Computed values

| formula | system | functional | remark | XPS binding-energy shift of Si 2p from the same atom's defect-free value [eV] |
|---|---|---|---|---|
| SiO2 on Si(001) | Si atom (bonded to 3 O at 1.62 to 1.65 Å and 1 C at 1.83 Å; bonded to the added C; 3.2 Å into the amorphous SiO2 from the interface) at a Si dangling bond (backed by three O) with added CH3 (charge 0; 2.8 Å into the amorphous SiO2 from the interface) in a stack | HSE06 ΔSCF | atoms' shifts narrowly missed their lab check; one small model of the interface; the frozen core made Si's shifts 12% too large in test molecules | -0.30 |